Simulation summary

Within r2SCAN, a Zn atom (bonded to 4 O; 3.71 Å from the defect) at interstitial H (charge +1; as a hydroxyl; nearest metals Ga at 2.3 Å, Zn at 2.6 Å, Ga at 2.7 Å, Zn at 2.9 Å and Zn at 3.1 Å) in non-crystalline Ga-Zn oxide of metal composition Ga:Zn = 1:5 (remark: not checked against measurements; a learned potential made the glass; without the cell's charged background, about 0.2 eV higher per unit of positive charge; with the core hole its sign may differ) is found to have an initial-state Zn 1s core-level binding energy shift relative to the Zn average in the defect-free film of -0.16 eV and a ΔEB(Zn 1s, initial state) with respect to the same site in the defect-free cell of -0.07 eV.
A Zn atom (bonded to 4 O and 1 H; to 4 O without the defect; 1.94 Å from the defect) at an O vacancy holding one H (charge -1; as H on metal; the missing O was bonded to 1 In, 1 Ga and 2 Zn; nearest metals Zn at 1.6 Å, Zn at 1.9 Å, Ga at 2.2 Å, In at 2.6 Å and Ga at 3.0 Å) in amorphous InGaZnO4 cooled from the melt at 3 K/ps was studied in r2SCAN (remark: not checked against measurements; a learned potential made the glass; metals trap two of the electrons, and in HSE06 such forms are almost never as stable as charge +1; without the cell's charged background, about 0.2 eV higher per unit of positive charge; with the core hole its sign may differ), where its initial-state Zn 1s core-level binding energy shift relative to the Zn average in the defect-free film equals 0.28 eV and its ΔEB(Zn 1s, initial state) with respect to the same site in the defect-free cell equals 0.30 eV.
Within r2SCAN, a Zn atom (bonded to 4 O; 2.35 Å from the defect) at interstitial H (charge +1; as a hydroxyl; nearest metals Zn at 2.3 Å, Zn at 2.4 Å, In at 2.4 Å, Zn at 2.4 Å and In at 2.8 Å) in amorphous In-Zn oxide (In:Zn = 1:2) (remark: not checked against measurements; a learned potential made the glass; without the cell's charged background, about 0.2 eV higher per unit of positive charge; with the core hole its sign may differ) is found to have an initial-state Zn 1s core-level binding energy shift relative to the Zn average in the defect-free film of -0.14 eV and a ΔEB(Zn 1s, initial state) with respect to the same site in the defect-free cell of 0.03 eV.
A Zn atom (bonded to 4 O; 3.50 Å from the defect) at an O vacancy holding one H (charge -1; as H on metal; the missing O was bonded to 1 In, 1 Ga and 1 Zn; nearest metals Ga at 2.1 Å, Zn at 2.3 Å, Zn at 3.1 Å, In at 3.4 Å and Zn at 3.5 Å) in amorphous indium gallium zinc oxide with an atomic ratio of In:Ga:Zn = 1:3:6 was studied in r2SCAN (remark: not checked against measurements; a learned potential made the glass; it may ionize in a larger cell; metals trap two of the electrons, and in HSE06 such forms are almost never as stable as charge +1; without the cell's charged background, about 0.2 eV higher per unit of positive charge; with the core hole its sign may differ), where its initial-state Zn 1s core-level binding energy shift relative to the Zn average in the defect-free film equals -0.17 eV and its ΔEB(Zn 1s, initial state) with respect to the same site in the defect-free cell equals -0.10 eV.
A Zn atom (with a share of the trapped electrons; neighbours O at 1.92, 1.92 and 1.98 Å; nearest metal Ga at 2.51 Å; 4.36 Å from the defect) at an O vacancy holding one H (charge -1; as H on metal; the missing O was bonded to 2 In, 1 Ga and 1 Zn; nearest metals In at 2.0 Å, In at 2.2 Å, Ga at 2.2 Å, Zn at 2.3 Å and Ga at 3.5 Å) in amorphous indium gallium zinc oxide with an atomic ratio of In:Ga:Zn = 1:3:2 was studied in r2SCAN (remark: not checked against measurements; a learned potential made the glass; metals trap two of the electrons, and in HSE06 such forms are almost never as stable as charge +1; without the cell's charged background, about 0.2 eV higher per unit of positive charge; with the core hole its sign may differ), where its initial-state Zn 1s core-level binding energy shift relative to the Zn average in the defect-free film equals 0.95 eV and its ΔEB(Zn 1s, initial state) with respect to the same site in the defect-free cell equals 1.59 eV.
A Zn atom (neighbours O at 1.89, 1.95 and 2.05 Å; H at 1.67 Å; nearest metal In at 2.91 Å; 1.67 Å from the defect) at interstitial H (charge -1; as H on metal; nearest metals Zn at 1.7 Å, Zn at 1.8 Å, In at 2.6 Å, In at 2.9 Å and Ga at 3.0 Å) in amorphous indium gallium zinc oxide with an atomic ratio of In:Ga:Zn = 5:1:6 was studied in r2SCAN (remark: not checked against measurements; a learned potential made the glass; usually not the lowest form at this charge; without the cell's charged background, about 0.2 eV higher per unit of positive charge; with the core hole its sign may differ), where its initial-state Zn 1s core-level binding energy shift relative to the Zn average in the defect-free film equals 0.43 eV and its ΔEB(Zn 1s, initial state) with respect to the same site in the defect-free cell equals 0.18 eV.
A Zn atom (bonded to 4 O; 3.93 Å from the defect) (the lower in shift of 2 such) at an O vacancy holding one H (charge +1; as H on metal; the missing O was bonded to 1 In and 3 Zn; nearest metals Zn at 1.9 Å, Zn at 1.9 Å, Zn at 2.5 Å, In at 2.7 Å and In at 3.3 Å) in non-crystalline In-Zn oxide of metal composition In:Zn = 1:3 was studied in r2SCAN (remark: not checked against measurements; a learned potential made the glass; the structure isn't a minimum in HSE06; without the cell's charged background, about 0.2 eV higher per unit of positive charge; with the core hole its sign may differ), where its initial-state Zn 1s core-level binding energy shift relative to the Zn average in the defect-free film equals -0.16 eV and its ΔEB(Zn 1s, initial state) with respect to the same site in the defect-free cell equals 0.05 eV.
Within r2SCAN, a Zn atom (bonded to 4 O; 3.12 Å from the defect) at interstitial H (charge -1; as a hydroxyl; nearest metals Ga at 2.5 Å, Ga at 2.6 Å, Zn at 2.7 Å, Zn at 2.7 Å and Zn at 3.0 Å) in amorphous indium gallium zinc oxide with an atomic ratio of In:Ga:Zn = 2:1:2 (remark: not checked against measurements; a learned potential made the glass; it may ionize in a larger cell; metals trap two of the electrons, and in HSE06 such forms are almost never as stable as charge +1; includes a lasting rearrangement of the glass; without the cell's charged background, about 0.2 eV higher per unit of positive charge; with the core hole its sign may differ) is found to have an initial-state Zn 1s core-level binding energy shift relative to the Zn average in the defect-free film of 0.02 eV and a ΔEB(Zn 1s, initial state) with respect to the same site in the defect-free cell of 0.06 eV.
Within r2SCAN, a Zn atom (bonded to 4 O; to 5 O without the defect; 3.36 Å from the defect) at interstitial H (charge -1; as H on metal; nearest metals Ga at 1.6 Å, Ga at 2.4 Å, Ga at 2.7 Å, Ga at 2.8 Å and Zn at 3.4 Å) in amorphous indium gallium zinc oxide with an atomic ratio of In:Ga:Zn = 1:2:1 (remark: not checked against measurements; a learned potential made the glass; usually not the lowest form at this charge; without the cell's charged background, about 0.2 eV higher per unit of positive charge; with the core hole its sign may differ) is found to have an initial-state Zn 1s core-level binding energy shift relative to the Zn average in the defect-free film of 0.18 eV and a ΔEB(Zn 1s, initial state) with respect to the same site in the defect-free cell of -0.03 eV.
A Zn atom (bonded to 4 O; 3.74 Å from the defect) at an O vacancy holding one H (charge -1; as H on metal; the missing O was bonded to 2 Ga and 2 Zn; nearest metals Ga at 1.3 Å, Zn at 1.8 Å, Zn at 2.1 Å, Zn at 3.2 Å and Zn at 3.4 Å) in non-crystalline Ga-Zn oxide of metal composition Ga:Zn = 1:1 was studied in r2SCAN (remark: not checked against measurements; a learned potential made the glass; metals trap two of the electrons, and in HSE06 such forms are almost never as stable as charge +1; without the cell's charged background, about 0.2 eV higher per unit of positive charge; with the core hole its sign may differ), where its initial-state Zn 1s core-level binding energy shift relative to the Zn average in the defect-free film equals -0.06 eV and its ΔEB(Zn 1s, initial state) with respect to the same site in the defect-free cell equals -0.03 eV.
A Zn atom (bonded to 4 O; 3.49 Å from the defect) at interstitial H (charge +1; as a hydroxyl; nearest metals Zn at 2.5 Å, Zn at 2.5 Å, In at 2.7 Å, Zn at 2.7 Å and In at 3.0 Å) in amorphous indium gallium zinc oxide with an atomic ratio of In:Ga:Zn = 2:1:3 was studied in r2SCAN (remark: not checked against measurements; a learned potential made the glass; without the cell's charged background, about 0.2 eV higher per unit of positive charge; with the core hole its sign may differ), where its initial-state Zn 1s core-level binding energy shift relative to the Zn average in the defect-free film equals -0.28 eV and its ΔEB(Zn 1s, initial state) with respect to the same site in the defect-free cell equals -0.10 eV.
A Zn atom (bonded to 3 O; to 4 O without the defect; 1.75 Å from the defect) at an O vacancy (charge 0; the missing O was bonded to 2 In and 1 Zn; nearest metals In at 1.7 Å, Zn at 1.7 Å, In at 1.8 Å, Zn at 3.4 Å and Zn at 3.5 Å) in non-crystalline In-Zn oxide of metal composition In:Zn = 1:1 was studied in r2SCAN (remark: not checked against measurements; a learned potential made the glass; with the core hole its sign may differ), where its initial-state Zn 1s core-level binding energy shift relative to the Zn average in the defect-free film equals 0.67 eV and its ΔEB(Zn 1s, initial state) with respect to the same site in the defect-free cell equals 1.06 eV.
Within r2SCAN, a Zn atom (bonded to 4 O; 3.72 Å from the defect) at interstitial H (charge +1; as a hydroxyl; nearest metals Ga at 2.4 Å, Zn at 2.6 Å, In at 2.6 Å, Ga at 3.1 Å and Ga at 3.5 Å) in amorphous indium gallium zinc oxide with an atomic ratio of In:Ga:Zn = 1:1:4 (remark: not checked against measurements; a learned potential made the glass; without the cell's charged background, about 0.2 eV higher per unit of positive charge; with the core hole its sign may differ) is found to have an initial-state Zn 1s core-level binding energy shift relative to the Zn average in the defect-free film of 0.68 eV and a ΔEB(Zn 1s, initial state) with respect to the same site in the defect-free cell of 0.01 eV.
A Zn atom (bonded to 4 O; 2.57 Å from the defect) at an O vacancy holding one H (charge +1; as H on metal; the missing O was bonded to 2 In, 1 Ga and 1 Zn; nearest metals Ga at 1.9 Å, In at 2.4 Å, In at 2.5 Å, Zn at 2.6 Å and In at 3.4 Å) in amorphous indium gallium zinc oxide with an atomic ratio of In:Ga:Zn = 3:1:1 was studied in r2SCAN (remark: not checked against measurements; a learned potential made the glass; without the cell's charged background, about 0.2 eV higher per unit of positive charge; with the core hole its sign may differ), where its initial-state Zn 1s core-level binding energy shift relative to the Zn average in the defect-free film equals 0.11 eV and its ΔEB(Zn 1s, initial state) with respect to the same site in the defect-free cell equals 0.06 eV.
A Zn atom (bonded to 4 O; 3.64 Å from the defect) at interstitial H (charge +1; as a hydroxyl; nearest metals Zn at 2.3 Å, In at 2.6 Å, In at 2.8 Å, Ga at 2.8 Å and Zn at 3.3 Å) in amorphous In-Ga-Zn oxide (In:Ga:Zn = 1:1:2) was studied in r2SCAN (remark: not checked against measurements; a learned potential made the glass; without the cell's charged background, about 0.2 eV higher per unit of positive charge; with the core hole its sign may differ), where its initial-state Zn 1s core-level binding energy shift relative to the Zn average in the defect-free film equals 0.05 eV and its ΔEB(Zn 1s, initial state) with respect to the same site in the defect-free cell equals 0.02 eV.
A Zn atom (bonded to 4 O; 3.52 Å from the defect) at an O vacancy holding one H (charge -1; as H on metal; the missing O was bonded to 3 In and 1 Ga; nearest metals Ga at 2.0 Å, In at 2.3 Å, In at 2.3 Å, In at 2.8 Å and Zn at 3.5 Å) in amorphous indium gallium zinc oxide with an atomic ratio of In:Ga:Zn = 3:2:1 was studied in r2SCAN (remark: not checked against measurements; a learned potential made the glass; it may ionize in a larger cell; metals trap two of the electrons, and in HSE06 such forms are almost never as stable as charge +1; includes a lasting rearrangement of the glass; without the cell's charged background, about 0.2 eV higher per unit of positive charge; with the core hole its sign may differ), where its initial-state Zn 1s core-level binding energy shift relative to the Zn average in the defect-free film equals 0.61 eV and its ΔEB(Zn 1s, initial state) with respect to the same site in the defect-free cell equals 0.09 eV.
A Zn atom (bonded to 4 O; 3.88 Å from the defect) at interstitial H (charge -1; as H on metal; nearest metals Ga at 1.5 Å, Ga at 1.9 Å, Ga at 3.1 Å, Ga at 3.6 Å and In at 3.8 Å) in amorphous indium gallium zinc oxide with an atomic ratio of In:Ga:Zn = 2:3:1 was studied in r2SCAN (remark: not checked against measurements; a learned potential made the glass; usually not the lowest form at this charge; includes a lasting rearrangement of the glass; without the cell's charged background, about 0.2 eV higher per unit of positive charge; with the core hole its sign may differ), where its initial-state Zn 1s core-level binding energy shift relative to the Zn average in the defect-free film equals 0.30 eV and its ΔEB(Zn 1s, initial state) with respect to the same site in the defect-free cell equals 0.13 eV.
A Zn atom (bonded to 4 O; 3.34 Å from the defect) at an O vacancy (charge +2; the missing O was bonded to 1 In and 2 Ga; nearest metals In at 2.0 Å, Ga at 2.6 Å, Ga at 2.7 Å, Zn at 3.1 Å and Zn at 3.3 Å) in amorphous In-Ga-Zn oxide (In:Ga:Zn = 2:1:1) was studied in r2SCAN (remark: not checked against measurements; a learned potential made the glass; without the cell's charged background, about 0.2 eV higher per unit of positive charge; with the core hole its sign may differ), where its initial-state Zn 1s core-level binding energy shift relative to the Zn average in the defect-free film equals 0.17 eV and its ΔEB(Zn 1s, initial state) with respect to the same site in the defect-free cell equals 0.09 eV.
Within r2SCAN, a Zn atom (bonded to 4 O; 2.50 Å from the defect) at interstitial H (charge +1; as a hydroxyl; nearest metals Ga at 2.4 Å, Zn at 2.5 Å, Zn at 2.5 Å, Ga at 2.7 Å and Ga at 2.8 Å) in amorphous Ga-Zn oxide (Ga:Zn = 2:1) (remark: not checked against measurements; a learned potential made the glass; without the cell's charged background, about 0.2 eV higher per unit of positive charge; with the core hole its sign may differ) is found to have an initial-state Zn 1s core-level binding energy shift relative to the Zn average in the defect-free film of 0.28 eV and a ΔEB(Zn 1s, initial state) with respect to the same site in the defect-free cell of 0.53 eV.
Within r2SCAN, a Zn atom (bonded to 4 O; 3.95 Å from the defect) at an O vacancy holding two H (charge 0; as two H on metals; the missing O was bonded to 2 Ga and 2 Zn; nearest metals Zn at 1.8 Å, Ga at 2.0 Å, Ga at 2.1 Å, Zn at 2.3 Å and Ga at 3.3 Å) in non-crystalline Ga-Zn oxide of metal composition Ga:Zn = 5:1 (remark: not checked against measurements; a learned potential made the glass; with the core hole its sign may differ) is found to have an initial-state Zn 1s core-level binding energy shift relative to the Zn average in the defect-free film of -0.54 eV and a ΔEB(Zn 1s, initial state) with respect to the same site in the defect-free cell of -0.05 eV.
Within r2SCAN, a Zn atom (bonded to 4 O; 2.66 Å from the defect) at interstitial H (charge +1; as a hydroxyl; nearest metals Zn at 2.4 Å, Zn at 2.5 Å, Zn at 2.5 Å, Zn at 2.6 Å and Zn at 2.7 Å) in non-crystalline In-Zn oxide of metal composition In:Zn = 1:5 (remark: not checked against measurements; a learned potential made the glass; includes a lasting rearrangement of the glass; without the cell's charged background, about 0.2 eV higher per unit of positive charge; with the core hole its sign may differ) is found to have an initial-state Zn 1s core-level binding energy shift relative to the Zn average in the defect-free film of 0.34 eV and a ΔEB(Zn 1s, initial state) with respect to the same site in the defect-free cell of 0.24 eV.
A Zn atom (neighbours O at 1.87, 1.96, 1.99 and 2.13 Å; nearest metal Zn at 3.12 Å) in amorphous indium gallium zinc oxide with an atomic ratio of In:Ga:Zn = 4:2:3 (defect-free, melt-quenched sample 6) was studied in r2SCAN (remark: not checked against measurements; a learned potential made the glass), where its initial-state Zn 1s core-level binding energy shift relative to the Zn average in the defect-free film equals 0.23 eV.